## S/Ir(100) with 3.4 S atoms nm⁻² adsorbed on the originally clean surface, reaction H2S(g) → S(surface) + H2(g), 1.18 nm² surface cell
rev-vdW-DF2//r2SCAN+rVV10 results
remark: r2SCAN+rVV10 missed its lab check
mean energy of reaction for building up this coverage from zero: -2.79 eV

## amorphous SiO<sub>2</sub> surface with 4.1 OH groups per square nanometer, reaction (O)2Ta(NMe2)3* + H2O → (O)2Ta(NMe2)2(OH)* + HNMe2 (co-reactant's ligand exchange; following O-H* + Ta(NMe2)5 → O-Ta(NMe2)4* + HNMe2 and then O-H* + O-Ta(NMe2)4* → (O)2Ta(NMe2)3* + HNMe2; the grafted Ta is bonded to two O of the surface), 1.45 nm² supercell
HSE06-D3(BJ)//r2SCAN+rVV10 results
remark: not checked against measurements; one patch of a glass that a learned potential made
E<sub>ads</sub> before reaction (negative = bound): -0.75 eV
ΔE from infinitely separated reactants to infinitely separated products: -0.31 eV
energy of the adsorbed products relative to the separated reactants, prior to desorption: -1.27 eV
ΔE for desorption of the volatile product: 0.96 eV

## baddeleyite-type HfO<sub>2</sub>, silicon–tin complex (Si<sub>Hf</sub>–Sn<sub>Hf</sub>), charge +1, spin 1/2, about C1 symmetry, nucleus: Hf with 7 O at 2.04 to 2.21 Å, 2.18 Å from the atom with the most spin
hybrid DFT (HSE06) results
Voronoi atomic spin population ρ: -0.012 electrons
s-projected spin magnetization within the atom's PAW sphere: -0.001 electrons
atomic p spin population ρ<sub>p</sub> (PAW sphere): -0.001 electrons
d contribution to the site's PAW-sphere spin magnetisation: -0.010 electrons

## solid Ni(tBu-dad)2, molecular crystal, space group P21/c
rev-vdW-DF2 results
remark: this method missed its lab check on differences between like compounds; probably too high, as the crystal has no thermal expansion or disorder
sublimation entropy ΔS<sub>sub</sub> at 298 K and 1 bar: 225 J/(mol K)

## MgO [Fm-3m], Ti on Mg's site next to a vacancy of Mg, charge -2, spin 1, about C2v symmetry, nucleus: O with 6 Mg at 2.09 to 2.11 Å, 4.65 Å from the atom with the most spin, mean of 4 alike
PBEsol on HSE06 geometries results
¹⁷O isotropic hyperfine coupling constant: -1.64 MHz
anisotropic ¹⁷O hyperfine coupling constant b (A∥ = a + 2b): -0.13 MHz
¹⁷O quadrupole coupling constant: -0.09 MHz
Voronoi atomic spin population ρ: 0.001 electrons

## rock-salt PbSe [Fm-3m], Ta on Pb's site, with the pure elements as reservoirs
r2SCAN+rVV10 with HSE06 band edges results
remark: not checked against measurements
defect formation energy with E<sub>F</sub> halfway between the VBM and CBM: 0.21 eV
stable charge state q at midgap E<sub>F</sub>: 3 e

## clean (0001) surface of cobalt, W atom (bonded to 6 F, and to Co of the surface) of intact adsorbed WF6, adsorbate coverage of 1.19 per nm²
r2SCAN+rVV10 results
remark: partly dissociated, with a bond stretched by over 18%
minimum W–F bond length: 1.87 Å
longest W–F bond: 2.22 Å
r(W_ads–Co_surf): 2.34 Å
vertical position with respect to the top non-H surface atom prior to adsorption: 2.1 Å

## bare (110) facet of InP, etch step *InCl + HCl(g) → *InCl-Cl + H (on 1 P), where Cl is shared with In (HCl splitting its H-Cl bond; once the site has reacted with 1 HCl), 1.47 nm² surface cell
r2SCAN+rVV10 results
remark: the product is barely a minimum
reaction ZPE change, ΔZPE_rxn (product minus separated reactants): 0.07 eV

## monoclinic ZrO<sub>2</sub> [P2<sub>1</sub>/c, monoclinic], vanadium substitutional on zirconium, charge -2, spin 3/2, about C1 symmetry, nucleus: O with 2 Zr at 1.97 to 2.09 Å and 1 V at 2.05 Å, 2.05 Å from the atom with the most spin
r2SCAN on HSE06 geometries results
remark: in a test radical the isotropic part was over 25% off the all-electron value
¹⁷O isotropic hyperfine coupling constant: 1.45 MHz
anisotropic ¹⁷O hyperfine coupling constant b (A∥ = a + 2b): -0.76 MHz

## amorphous Zr<sub>2</sub>Al<sub>2</sub>O<sub>7</sub> network, reaction Zr-O + NH3 → Zr-NH2 + H-O of one molecule with one Zr-O bond, one typical site with d(Zr–O) = 2.02 Å, CN(attacked Zr) = 7 O, CN(leaving O) = 1 Al + 2 Zr, angles at O = 106° and 121° to this bond
PBE0-D3(BJ) on r2SCAN+rVV10 geometries results
remark: barely checked against measurements; a learned potential made the glass; other bonds change too; probably about 0.2 eV too low, to judge by coupled cluster on molecules; the search is unsure in glasses with a metal; includes the molecule's move from another atom, where it may react more easily; the attacked bond doesn't fully break
ΔE‡ relative to the molecule's lowest minimum beside the bond: 0.48 eV

## gaseous AlMe(OMe)2, name: dimethoxo(methyl)aluminium
binary-encounter-Bethe (BEB) theory on Hartree-Fock orbitals with an ωB97M-V threshold results
remark: this method missed its lab check
maximum total ionisation cross section by electron impact: 14.1 Å²

## (111)-oriented bixbyite In<sub>2</sub>O<sub>3</sub> with a clean surface, ligand transfer O* + BBr3 → O-BBr2* + Br*, which hands Br to a top In atom (originally bonded to 5 O), 1.78 nm² surface cell
RPBE//r2SCAN+rVV10 results
remark: not checked against measurements; includes a rearrangement of the surface; the ligand ends on another atom
ΔE from the separated reactants to the product: -0.73 eV

## cubic Au [Fm-3m, cubic], [111] tensile deformation with full transverse and shear relaxation
DFT (r2SCAN) results
remark: past the first instability in r2SCAN
elastic strain energy per atom under a tensile strain of 5%: 9.3 meV per atom

## β-Ga2O3 [C2/m], Mg on Ga's site next to interstitial Ga, in its lowest form at each charge
hybrid DFT (HSE06) results
remark: a charge isn't stable at this strain; not checked against measurements
thermodynamic transition level ε(+2/0) relative to the valence band maximum under +2% biaxial strain in the (001) plane: 4.037 eV

## V_O–F complex near the Al<sub>2</sub>O<sub>3</sub>/Al<sub>0.25</sub>Ga<sub>0.75</sub>N(0001) interface, interface 2 between Al<sub>0.25</sub>Ga<sub>0.75</sub>N (N face, (000-1)) and amorphous Al<sub>2</sub>O<sub>3</sub>, 1.1 Å into the Al<sub>2</sub>O<sub>3</sub>
DFT (r2SCAN) results
remark: one site in one model; a nearby site is lower; a lower state of another sort isn't counted; a lower structure may be missing; not checked against measurements
E<sub>bind</sub>(F) (relative to the isolated atom, ε<sub>F</sub> at the VBM of Al<sub>0.25</sub>Ga<sub>0.75</sub>N, positive if exothermic): 6.03 eV

## V_O filled by one H in amorphous In-Sb-O, In:Sb = 5:1, mean across sites
DD-PBE0 results
remark: a learned potential made the glass; not checked against measurements; leaves out levels buried in the valence band, so may be too shallow; some of its traps are shallow in r2SCAN, and may ionise in a larger cell
filled Kohn-Sham defect level relative to the conduction band minimum, charge -1: -1.52 eV

## interstitial O atom in the vicinity of the a-Al<sub>2</sub>O<sub>3</sub>/a-InGa<sub>3</sub>Zn<sub>2</sub>O<sub>8</sub> interface, 5.4 Å into amorphous Al<sub>2</sub>O<sub>3</sub> from interface 1, bonded to 1 Al + 1 O at charge 0 and to 3 Al at charge -2, E<sub>F</sub> at the VBM of amorphous InGa<sub>3</sub>Zn<sub>2</sub>O<sub>8</sub>, relative to O<sub>2</sub> molecules
HISS results
remark: one site in one model; not checked against measurements
formation energy, charge state 0: 0.83 eV
formation energy, charge state -1: 4.15 eV
formation energy, charge state -2: 5.80 eV

## indium gallium oxide (amorphous, 2 In per 1 Ga), In atom (bonded to 4 O; to 5 O without the defect; 3.03 Å from the defect) at interstitial H (charge -1; as a hydroxyl; nearest metals In at 2.8 Å, In at 2.8 Å, In at 3.0 Å, In at 3.0 Å and In at 3.2 Å)
HSE06 on r2SCAN geometries results
remark: such values missed their lab check, which had only other elements; a learned potential made the glass; metals trap two of the electrons, and in HSE06 such forms are almost never as stable as charge +1; includes a lasting rearrangement of the glass
quadrupole coupling constant C_Q of ¹¹⁵In: 258 MHz

## amorphous In-Ga-Zn oxide (In:Ga:Zn = 4:1:1), In atom (bonded to 5 O and 1 H; to 6 O without the defect; 2.09 Å from the defect) at an O vacancy holding one H (charge +1; as H on metal; the missing O was bonded to 2 In, 1 Ga and 1 Zn; nearest metals Ga at 1.9 Å, In at 2.3 Å, Zn at 2.5 Å, In at 2.7 Å and In at 3.9 Å)
DFT (r2SCAN) results
remark: such values missed their lab check, which had only other elements; a learned potential made the glass; the sign means little, as η is near 1
quadrupole coupling constant C_Q of ¹¹⁵In: -167 MHz
asymmetry parameter of the nuclear quadrupole interaction: 0.99

## indium gallium oxide (amorphous, 1 In per 5 Ga), O atom (neighbours Ga at 1.83 Å (which has 4 O), Ga at 1.88 Å (4 O), Ga at 1.92 Å (4 O); 2.42 Å from the defect) at an O vacancy (charge +2; the missing O was bonded to 3 Ga; nearest metals Ga at 2.2 Å, Ga at 2.6 Å, Ga at 2.9 Å, Ga at 3.1 Å and Ga at 3.1 Å)
r2SCAN with half a core hole results
remark: such values missed their lab check; a learned potential made the glass
ΔE<sub>onset</sub> (O K-edge XAS, relative to the same atom without the defect): 0.15 eV
ΔE<sub>centroid</sub> (O K-edge XAS, relative to the same atom without the defect): 0.04 eV

## gas-phase reaction WBr₄F + HF → WBr₃F₂ + HBr
transition-state theory with Eckart tunneling on r2SCAN-D4//ωB97X-D3(BJ) results
remark: the same calculation in ωB97M-V missed its lab check on rates; strong spin-orbit coupling is left out
base-10 logarithm of the limiting high-pressure rate constant k<sub>∞</sub> in cm³ molecule⁻¹ s⁻¹ at 100 °C: -12.8
base-10 logarithm of the limiting high-pressure rate constant k<sub>∞</sub> in cm³ molecule⁻¹ s⁻¹ at 200 °C: -12.8
base-10 logarithm of the limiting high-pressure rate constant k<sub>∞</sub> in cm³ molecule⁻¹ s⁻¹ at 300 °C: -12.8
base-10 logarithm of the limiting high-pressure rate constant k<sub>∞</sub> in cm³ molecule⁻¹ s⁻¹ at 400 °C: -12.8

## a-InGaZnO (In:Ga:Zn = 1:1:2), O atom (neighbours Ga at 1.83 Å (which has 4 O), Zn at 1.92 Å (4 O), Zn at 1.92 Å (4 O); 3.45 Å from the defect) at an O vacancy (charge +2; the missing O was bonded to 4 Zn; nearest metals Zn at 2.2 Å, Zn at 2.5 Å, Zn at 2.6 Å, Ga at 3.3 Å and Ga at 3.6 Å)
LAK with a full core hole on r2SCAN geometries results
remark: such values missed their lab check; a learned potential made the glass
ΔE<sub>onset</sub> (O K-edge XAS, relative to the same atom without the defect): -0.55 eV
ΔE<sub>centroid</sub> (O K-edge XAS, relative to the same atom without the defect): 0.20 eV

## In replacing Si near the interface of an amorphous SiO<sub>2</sub> layer on amorphous InGaZnO<sub>4</sub>, 0.2 Å into the amorphous SiO2 from interface 1, at a site bonded to 4 O, Fermi level at the VBM of amorphous InGaZnO4, against tetragonal In and Si
hybrid DFT (HSE06) results
remark: one site in one model; a hybrid's energy for a metal is a doubtful reference; not checked against measurements
formation energy, charge state 0: 6.44 eV
formation energy, charge state -1: 7.56 eV

## wurtzite GaN [P63mc], Fe on Ga's site next to In on Ga's site, charge 0, spin 5/2, about Cs symmetry, nucleus: Ga with 4 N at 1.94 to 1.95 Å, 3.15 Å from the atom with the most spin, mean of 2 alike
DD-PBE0 on HSE06 geometries results
remark: the isotropic part lacks core polarization
⁶⁹Ga isotropic hyperfine coupling: 7.02 MHz
b(⁶⁹Ga) (axial hf term, A∥ = a + 2b): 1.01 MHz